trigonal Al₂GaSc₃N₆ (P3m1, no. 156) by DFT (PBEsol) (remark: without LO-TO splitting) → top optical phonon 765 cm-1
HfPdAgAl (F-43m), at 20 GPa by GAM (remark: without LO-TO splitting) → top optical phonon 297 cm-1